Relaxed structures from a DFT study of Mn on Al's site at the As core of the perfect 60° dislocation in AlAs (F-43m)

They can include metastable forms and reference structures, such as a clean host or a free molecule. Learned potentials proposed many of the starting structures, and made any amorphous part.

The defect in the dipole's cell (Al287As288Mn, charge +3, net moment 5 μB), relaxed in r2SCAN:
576
Lattice="18.933 -19.7561 -0.9002 22.6942 19.7561 0.4501 0 0 16.0645" pbc="T T T"
As 24.819 -0.431 -0.247
As 16.103 -3.768 0.031
As 23.026 -3.702 -0.003
Al 18.344 -2.873 -0.039
Al 25.337 -2.862 0
As 20.889 -6.992 0.142
Al 23.197 -6.166 0.125
As 20.667 -16.879 0.197
Al 23.025 -16.029 0.198
As 23.202 -13.565 0.226
Al 18.594 -12.759 0.247
As 18.642 -10.299 0.245
As 25.62 -10.268 0.223
Al 20.944 -9.455 0.205
As 27.974 -6.907 0.19
Al 16.282 -6.22 0.181
Al 30.314 -5.983 0.247
As 30.361 -3.42 0.155
Al 16.139 -16.076 0.252
As 16.299 -13.625 0.305
Al 25.554 -12.755 0.257
Al 14.081 -9.55 0.32
Al 27.96 -9.421 0.267
As 14.03 -7.121 0.271
Al 11.686 -3.34 0.253
As 11.311 -0.927 0.342
Al 32.904 -2.763 0.444
As 11.779 -10.315 0.482
Al 9.445 -6.438 0.597
As 40.501 -0.447 0.596
Al 35.975 0.425 0.632
As 7.128 -7.09 0.704
As 9.443 -4.043 0.733
As 33.584 -0.368 0.697
Al 5.129 -2.859 0.838
As 36.525 2.844 0.769
Al 32.187 3.933 0.939
Al 34.486 7.023 0.879
As 5.658 -0.422 1.018
Al 1.239 0.443 1.036
As 32.168 6.335 0.989
Al 7.996 0.433 1.076
As 29.924 3.106 1.057
Al 29.836 10.249 1.085
As 8.828 2.787 1.152
Al 27.576 7.063 1.164
As 27.535 9.487 1.185
Al 11.338 3.561 1.346
As 11.313 6.072 1.261
As 25.321 6.179 1.294
Al 13.665 6.964 1.33
As 20.681 9.446 1.328
As 13.674 9.474 1.257
Al 16.026 10.287 1.317
Al 22.988 10.282 1.29
As 23.044 12.742 1.315
As 16.093 12.769 1.313
Al 18.454 13.568 1.346
Al 25.344 13.595 1.264
As 25.517 16.055 1.338
Al 25.454 3.735 1.359
As 18.409 6.157 1.385
Al 20.722 6.984 1.364
As 18.665 16.031 1.402
Al 21.039 16.877 1.402
As 16.24 2.847 1.483
As 23.209 2.856 1.47
Al 18.557 3.695 1.484
As 14.464 -0.526 1.723
As 21.34 -0.436 1.745
As 28.263 -0.367 1.74
Al 16.7 0.399 1.689
Al 23.612 0.421 1.719
As 19.511 -3.712 2
As 26.624 -3.648 2.05
Al 14.993 -2.929 2.03
Al 21.797 -2.874 1.972
Al 30.256 0.914 2.005
As 24.405 -6.969 2.148
Al 19.709 -6.17 2.136
Al 28.97 -2.76 2.098
As 17.227 -16.921 2.246
Al 19.547 -16.039 2.21
As 19.728 -13.58 2.248
Al 22.048 -12.735 2.231
As 22.11 -10.27 2.215
Al 24.436 -9.444 2.219
As 17.427 -7.02 2.199
Al 26.732 -6.125 2.175
As 12.879 -4.048 2.211
Al 15.197 -12.772 2.318
As 15.215 -10.332 2.328
As 29.121 -10.3 2.295
Al 17.496 -9.475 2.253
As 31.484 -6.878 2.282
Al 12.913 -6.446 2.329
Al 33.869 -6.133 2.416
Al 10.626 -9.57 2.519
As 34.038 -3.654 2.459
Al 36.475 -2.871 2.513
As 10.61 -7.159 2.576
As 37.036 -0.449 2.628
Al 39.407 0.408 2.607
Al 6.027 -6.256 2.73
Al 8.353 -3.137 2.745
Al 32.662 0.688 2.744
As 6.071 -3.816 2.825
Al 35.52 3.772 2.795
As 11.154 -0.805 2.876
As 33.229 3.057 2.92
As 35.593 6.2 2.868
As 2.321 -0.414 3.049
Al 31.027 7.086 3.02
As 8.772 -0.723 3.07
Al 4.687 0.458 3.078
As 5.236 2.881 3.11
Al 28.773 3.894 3.095
As 30.992 9.497 3.074
Al 7.651 3.656 3.156
As 7.782 6.138 3.176
As 28.735 6.304 3.155
Al 26.403 10.294 3.209
Al 12.511 10.352 3.248
Al 10.149 6.942 3.26
Al 24.17 7 3.308
As 24.12 9.45 3.291
As 17.197 9.457 3.332
Al 19.529 10.273 3.338
As 26.424 12.734 3.258
Al 21.926 13.574 3.336
As 12.604 2.85 3.367
As 26.603 2.902 3.369
Al 14.964 3.676 3.444
As 14.887 6.156 3.354
As 21.885 6.156 3.375
Al 17.222 6.984 3.381
As 19.598 12.739 3.35
As 22.141 16.034 3.401
Al 24.473 16.91 3.376
As 19.759 2.859 3.51
Al 22.045 3.702 3.466
Mn 13.242 0.445 3.706
Al 20.153 0.417 3.728
Al 27.044 0.492 3.701
As 17.875 -0.438 3.751
As 24.816 -0.432 3.764
As 23.021 -3.703 4.007
Al 11.608 -3.107 4.031
Al 18.345 -2.872 3.996
Al 25.333 -2.862 4.014
Al 23.194 -6.166 4.139
As 16.099 -3.747 4.086
As 20.662 -16.875 4.212
Al 23.02 -16.019 4.214
As 23.199 -13.558 4.241
As 25.62 -10.265 4.238
Al 20.943 -9.455 4.218
As 20.885 -6.991 4.152
As 27.974 -6.906 4.207
Al 16.284 -6.202 4.208
As 30.361 -3.42 4.172
Al 16.14 -16.075 4.264
As 16.298 -13.623 4.312
Al 18.594 -12.759 4.262
Al 25.552 -12.75 4.269
As 18.64 -10.299 4.255
Al 27.96 -9.42 4.284
As 14.049 -7.139 4.343
Al 30.314 -5.983 4.263
Al 14.089 -9.562 4.363
As 11.785 -10.325 4.503
Al 32.906 -2.762 4.461
Al 9.468 -6.362 4.596
As 40.481 -0.447 4.608
Al 35.98 0.425 4.649
As 7.153 -7.055 4.712
As 9.449 -3.938 4.702
As 33.588 -0.367 4.713
As 36.526 2.845 4.784
Al 5.167 -2.855 4.879
Al 34.487 7.016 4.898
Al 1.206 0.45 5.044
Al 32.186 3.93 4.956
As 32.168 6.332 5.006
As 5.813 -0.432 5.087
As 29.923 3.103 5.073
Al 29.848 10.275 5.101
Al 8.238 0.411 5.177
As 8.866 2.801 5.18
Al 27.582 7.074 5.181
As 27.547 9.502 5.201
Al 11.363 3.561 5.333
As 11.322 6.074 5.306
As 25.327 6.186 5.31
Al 13.67 6.965 5.34
As 20.68 9.444 5.345
As 13.676 9.475 5.275
Al 16.027 10.287 5.333
Al 22.988 10.282 5.307
As 23.048 12.743 5.335
As 16.093 12.77 5.329
Al 25.35 13.597 5.286
Al 25.457 3.74 5.375
As 18.405 6.151 5.399
Al 20.719 6.982 5.38
Al 18.453 13.567 5.361
As 18.659 16.031 5.417
As 25.545 16.058 5.37
Al 21.031 16.876 5.414
As 16.227 2.84 5.479
As 23.213 2.86 5.485
Al 18.55 3.686 5.493
Al 16.632 0.388 5.718
Al 23.626 0.426 5.736
As 14.378 -0.566 5.767
As 21.361 -0.436 5.763
As 28.258 -0.368 5.755
As 19.528 -3.716 6.019
Al 21.809 -2.874 5.99
Al 30.253 0.911 6.021
As 12.726 -3.867 6.126
As 26.62 -3.648 6.064
Al 14.945 -2.94 6.095
Al 28.968 -2.761 6.112
Al 19.547 -16.039 6.229
Al 22.047 -12.736 6.25
As 22.108 -10.27 6.232
Al 24.434 -9.446 6.236
As 17.437 -7.024 6.214
As 24.402 -6.97 6.163
Al 19.717 -6.173 6.154
Al 26.73 -6.126 6.191
As 17.225 -16.917 6.263
As 19.726 -13.58 6.266
Al 15.202 -12.791 6.336
As 15.231 -10.359 6.349
As 29.12 -10.294 6.315
Al 17.503 -9.479 6.268
As 31.485 -6.878 6.299
Al 12.861 -6.312 6.307
Al 33.87 -6.133 6.432
Al 10.628 -9.553 6.524
As 34.04 -3.654 6.477
Al 36.477 -2.871 6.532
As 10.597 -7.135 6.579
As 37.039 -0.448 6.648
Al 39.412 0.41 6.63
Al 6.055 -6.234 6.748
Al 8.469 -3.112 6.798
Al 32.66 0.686 6.759
Al 35.519 3.767 6.812
As 6.16 -3.787 6.856
As 33.227 3.054 6.937
As 35.594 6.194 6.887
As 2.293 -0.413 7.036
Al 4.643 0.47 7.043
Al 31.03 7.091 7.033
As 5.235 2.887 7.116
Al 28.775 3.896 7.109
As 30.996 9.504 7.087
As 9.111 -0.746 7.244
Al 7.652 3.672 7.169
As 7.779 6.149 7.187
As 28.738 6.306 7.171
Al 26.412 10.305 7.225
Al 10.145 6.951 7.281
Al 24.174 7.005 7.323
As 17.194 9.45 7.348
As 24.127 9.457 7.306
Al 12.511 10.352 7.264
As 26.447 12.749 7.275
As 12.657 2.755 7.406
As 26.605 2.903 7.385
As 14.883 6.144 7.37
As 21.888 6.159 7.39
Al 17.222 6.977 7.395
Al 19.526 10.27 7.353
As 19.593 12.735 7.366
Al 21.921 13.572 7.35
As 22.128 16.032 7.412
Al 24.454 16.911 7.379
As 19.761 2.86 7.521
Al 15.011 3.669 7.461
Al 22.047 3.705 7.48
As 17.892 -0.44 7.745
Al 13.345 0.386 7.734
Al 20.167 0.419 7.735
Al 27.046 0.493 7.719
As 24.818 -0.43 7.784
As 23.026 -3.702 8.027
Al 18.352 -2.875 8.003
Al 25.336 -2.861 8.032
As 16.113 -3.776 8.091
As 20.667 -16.878 8.229
Al 23.026 -16.028 8.23
Al 20.943 -9.454 8.236
As 20.888 -6.991 8.172
As 27.973 -6.907 8.223
Al 16.284 -6.228 8.224
Al 23.196 -6.165 8.157
As 30.36 -3.421 8.187
Al 16.139 -16.076 8.284
As 16.298 -13.624 8.336
As 23.201 -13.564 8.259
Al 18.593 -12.757 8.278
Al 25.552 -12.756 8.289
As 18.64 -10.297 8.275
As 25.619 -10.269 8.255
Al 14.081 -9.551 8.348
Al 27.958 -9.42 8.302
As 14.03 -7.122 8.292
Al 30.313 -5.984 8.279
Al 11.7 -3.358 8.266
As 11.347 -0.935 8.371
As 11.78 -10.315 8.513
Al 32.904 -2.763 8.476
Al 9.448 -6.436 8.629
As 40.501 -0.447 8.628
As 7.131 -7.087 8.736
As 33.583 -0.368 8.729
Al 35.974 0.425 8.664
As 9.451 -4.037 8.764
As 36.525 2.844 8.801
Al 5.135 -2.858 8.868
Al 34.486 7.023 8.911
Al 32.187 3.933 8.971
As 32.168 6.335 9.021
As 5.676 -0.422 9.054
Al 1.238 0.444 9.069
Al 8.018 0.43 9.104
As 29.924 3.106 9.089
Al 29.837 10.251 9.117
As 8.833 2.785 9.184
Al 27.577 7.065 9.197
As 27.536 9.489 9.217
As 11.324 6.04 9.306
As 25.322 6.181 9.326
As 13.673 9.466 9.29
Al 16.025 10.283 9.349
Al 22.989 10.283 9.322
As 23.046 12.743 9.348
As 16.092 12.766 9.345
Al 25.347 13.596 9.296
Al 11.344 3.518 9.355
Al 25.455 3.736 9.391
As 18.411 6.159 9.415
Al 13.669 6.955 9.357
Al 20.725 6.986 9.395
As 20.682 9.447 9.36
Al 18.453 13.566 9.378
As 18.664 16.03 9.435
As 25.521 16.057 9.37
Al 21.039 16.877 9.434
As 16.253 2.85 9.507
As 23.21 2.857 9.5
Al 18.574 3.699 9.512
Al 16.747 0.417 9.735
As 14.488 -0.512 9.785
As 21.352 -0.437 9.783
As 28.263 -0.367 9.771
Al 23.621 0.423 9.754
As 19.521 -3.715 10.036
Al 21.806 -2.875 10.007
Al 30.256 0.915 10.038
As 26.624 -3.646 10.081
Al 14.997 -2.953 10.09
Al 28.971 -2.76 10.129
Al 19.546 -16.038 10.242
As 22.109 -10.27 10.246
As 17.431 -7.026 10.237
As 24.405 -6.969 10.179
Al 19.714 -6.174 10.171
Al 26.731 -6.124 10.207
As 12.881 -4.067 10.237
As 17.226 -16.92 10.278
As 19.726 -13.58 10.279
Al 22.046 -12.735 10.263
As 29.122 -10.309 10.326
Al 17.498 -9.481 10.288
Al 24.435 -9.444 10.25
As 31.484 -6.882 10.314
Al 15.197 -12.772 10.35
As 15.214 -10.331 10.359
Al 12.92 -6.467 10.356
Al 33.869 -6.135 10.448
As 34.037 -3.656 10.491
Al 36.473 -2.872 10.545
Al 10.626 -9.573 10.55
As 10.612 -7.161 10.608
Al 39.405 0.409 10.638
As 37.034 -0.45 10.66
Al 6.032 -6.251 10.762
Al 8.364 -3.125 10.774
Al 32.662 0.688 10.776
Al 35.52 3.771 10.827
As 6.081 -3.807 10.857
As 11.185 -0.912 10.92
As 35.593 6.2 10.9
As 33.228 3.057 10.952
As 8.805 -0.699 11.119
As 2.323 -0.414 11.079
Al 4.69 0.459 11.107
As 5.239 2.883 11.142
Al 28.774 3.895 11.127
Al 31.028 7.085 11.052
As 30.992 9.497 11.106
Al 7.654 3.657 11.19
As 7.781 6.137 11.208
As 28.735 6.304 11.188
Al 26.406 10.297 11.241
Al 10.15 6.93 11.292
Al 24.173 7.002 11.34
As 24.122 9.452 11.323
Al 12.51 10.347 11.279
As 26.428 12.738 11.29
As 12.652 2.799 11.431
As 26.603 2.902 11.401
As 14.885 6.148 11.387
As 21.887 6.158 11.407
Al 17.226 6.98 11.413
As 17.196 9.452 11.364
Al 19.529 10.271 11.37
As 19.597 12.737 11.382
Al 21.926 13.574 11.367
As 22.141 16.034 11.432
Al 24.474 16.911 11.406
As 19.765 2.861 11.543
Al 15.022 3.677 11.487
Al 22.051 3.705 11.498
Al 13.204 0.411 11.648
Al 27.048 0.493 11.734
As 17.89 -0.438 11.79
As 24.821 -0.431 11.799
Al 20.169 0.421 11.765
As 23.028 -3.704 12.041
Al 18.36 -2.875 12.031
Al 25.337 -2.862 12.047
As 16.113 -3.752 12.128
Al 11.612 -3.199 12.09
As 20.662 -16.875 12.243
Al 23.019 -16.018 12.245
As 20.889 -6.994 12.186
As 27.974 -6.906 12.236
Al 16.287 -6.214 12.247
Al 23.198 -6.167 12.172
As 30.361 -3.42 12.203
Al 16.139 -16.075 12.296
As 16.297 -13.622 12.345
As 23.198 -13.557 12.272
Al 18.595 -12.763 12.295
Al 25.549 -12.75 12.301
As 18.642 -10.304 12.289
As 25.619 -10.265 12.269
Al 20.944 -9.458 12.251
Al 27.959 -9.419 12.311
Al 30.314 -5.983 12.294
Al 14.09 -9.567 12.396
As 14.05 -7.143 12.379
As 11.786 -10.326 12.535
Al 32.906 -2.762 12.493
Al 9.463 -6.375 12.629
As 40.48 -0.447 12.638
As 7.148 -7.059 12.745
As 9.43 -3.949 12.737
As 33.587 -0.367 12.745
Al 35.979 0.425 12.681
As 36.525 2.845 12.816
Al 5.167 -2.854 12.911
Al 34.487 7.015 12.931
Al 32.186 3.93 12.988
As 32.168 6.331 13.038
As 5.813 -0.43 13.115
Al 1.204 0.45 13.072
As 29.923 3.103 13.105
Al 29.846 10.271 13.133
Al 8.234 0.413 13.232
As 8.866 2.801 13.217
Al 27.582 7.073 13.214
As 27.545 9.501 13.233
As 11.329 6.05 13.329
As 25.327 6.186 13.343
As 13.675 9.469 13.306
Al 22.988 10.283 13.339
Al 25.35 13.597 13.317
Al 11.36 3.534 13.406
Al 25.458 3.74 13.408
As 18.408 6.154 13.433
Al 13.673 6.96 13.379
Al 20.722 6.984 13.412
As 20.681 9.445 13.377
Al 16.026 10.284 13.366
As 23.048 12.744 13.366
As 16.092 12.767 13.361
Al 18.452 13.566 13.393
As 18.658 16.03 13.448
As 25.544 16.058 13.4
Al 21.03 16.876 13.445
As 16.243 2.851 13.529
As 23.214 2.86 13.519
Al 18.568 3.692 13.532
As 14.311 -0.501 13.733
Al 16.628 0.404 13.73
As 21.367 -0.437 13.797
As 28.26 -0.368 13.788
Al 23.631 0.427 13.77
Al 21.816 -2.876 14.023
As 19.535 -3.718 14.053
As 26.622 -3.649 14.098
Al 14.926 -2.925 14.096
Al 28.97 -2.761 14.145
Al 30.254 0.912 14.054
As 17.443 -7.031 14.248
As 24.404 -6.971 14.196
Al 19.721 -6.176 14.187
Al 26.731 -6.127 14.223
As 12.727 -3.877 14.184
As 17.225 -16.917 14.295
Al 19.547 -16.04 14.261
As 19.727 -13.582 14.299
Al 22.047 -12.737 14.283
As 22.109 -10.271 14.265
As 29.12 -10.292 14.338
Al 17.505 -9.485 14.301
Al 24.435 -9.446 14.268
As 31.485 -6.878 14.33
Al 12.866 -6.324 14.35
Al 15.202 -12.791 14.37
As 15.231 -10.359 14.385
Al 33.871 -6.132 14.464
As 34.04 -3.654 14.508
Al 10.629 -9.555 14.557
As 10.597 -7.137 14.611
Al 36.478 -2.871 14.564
As 37.04 -0.448 14.68
Al 39.413 0.409 14.662
Al 6.052 -6.237 14.782
Al 8.457 -3.115 14.839
Al 32.66 0.686 14.792
Al 35.52 3.767 14.844
As 6.151 -3.79 14.889
As 35.594 6.194 14.92
As 33.228 3.055 14.969
As 2.289 -0.413 15.065
Al 4.636 0.471 15.072
As 5.233 2.888 15.146
Al 28.775 3.895 15.142
Al 31.03 7.09 15.066
As 30.996 9.503 15.119
Al 7.649 3.675 15.212
As 7.778 6.151 15.216
As 28.738 6.305 15.203
As 9.084 -0.75 15.281
Al 10.144 6.955 15.302
As 24.126 9.456 15.338
Al 26.41 10.303 15.257
Al 12.511 10.353 15.295
As 26.444 12.747 15.307
As 26.605 2.903 15.418
As 14.882 6.146 15.408
As 21.888 6.158 15.423
Al 17.222 6.978 15.431
Al 24.173 7.004 15.356
As 17.194 9.45 15.381
Al 19.526 10.27 15.386
As 19.593 12.735 15.398
Al 21.92 13.572 15.382
As 22.127 16.032 15.443
Al 24.453 16.91 15.41
As 12.65 2.765 15.462
Al 15.007 3.672 15.511
Al 22.047 3.704 15.515
As 19.761 2.861 15.561
As 17.871 -0.438 15.761
Al 13.306 0.388 15.781
Al 20.153 0.417 15.757
Al 27.046 0.493 15.752
